According to ωB97M-V/SMD//B3LYP-D4, Si–O bond cleavage in Si(OH)₃-OSiH₃ (a cluster model of SiO₂) by OH⁻ in aqueous solution (6 extra explicit H2O, [etchant] = 1 M, associative pathway) (remark: this method missed its lab check) has a reactant-complex free energy at 25 °C, referenced to the free reactants of -19.9 kJ mol⁻¹, a G(TS1) − G(separated reactants) for Si–O bond formation with H transfer at 25 °C of 36.0 kJ mol⁻¹, a Gibbs free energy of the intermediate (adduct) relative to the separated reactants at 25 °C of 0.7 kJ mol⁻¹, a Gibbs energy at 25 °C of the second transition state, where the silicon–oxygen bond breaks, referenced to infinitely separated reactants of 23.6 kJ mol⁻¹ and a ΔG(separated reactants → product complex) at 25 °C of -18.1 kJ mol⁻¹.
According to ωB97M-V/C-PCM//B3LYP-D4, the aqueous cleavage of the Zn-Se bond of Zn(OH)(H2O)2-SeH (a cluster model of ZnSe) by OH⁻ (3 further explicit waters, etchant at 1 mol/L, hydrolysis) (remark: this method missed its lab check; includes the metal's uptake of water; the metal may hold too few waters) has a reactant-complex free energy at 25 °C, referenced to the free reactants of -50.5 kJ mol⁻¹, an activation free energy with respect to the isolated reactants at 25 °C (Zn–O formation with Zn–Se scission) of -9.4 kJ mol⁻¹ and a ΔG(separated reactants → product complex) at 25 °C of -12.7 kJ mol⁻¹.
At the ωB97M-V/SMD//B3LYP-D4 level, the oxidation of the Ga–As bond in the GaAs cluster model Ga(OH)₂(H₂O)-AsH₂ by H₂O₂ in aqueous solution (stepwise oxidation mechanism, 6 additional explicit waters, etchant concentration 1 mol/L) (remark: this method missed its lab check; includes the metal's uptake of water; the metal may hold too few waters) shows a reactant-complex free energy at 25 °C, referenced to the free reactants of -8.7 kJ mol⁻¹, a Gibbs energy of the first transition state relative to the separated reactants (Ga-O forms, Ga-O breaks and 2 H transfers, 25 °C) of 40.8 kJ/mol, a ΔG(separated reactants → intermediate) at 25 °C, with the bond still intact and a new ligand other than water on the metal of -4.5 kJ mol⁻¹ and a ΔG(separated reactants → product complex) at 25 °C of -317.8 kJ mol⁻¹.
At the PBE0-D3(BJ)/SMD//B3LYP-D4 level, the aqueous cleavage of the Ge-O bond of GeH(GeH3)2-OH (a cluster model of germanium) by acid hydrolysis with H3O⁺ (3 extra explicit H2O, [etchant] = 1 M, associative pathway) (remark: this method missed its lab check) shows a reactant-complex free energy at 25 °C, referenced to the free reactants of 11.9 kJ mol⁻¹, a Gibbs free energy of the intermediate (adduct) relative to the separated reactants at 25 °C of 20.8 kJ mol⁻¹ and a ΔG(separated reactants → product complex) at 25 °C of 13.4 kJ mol⁻¹.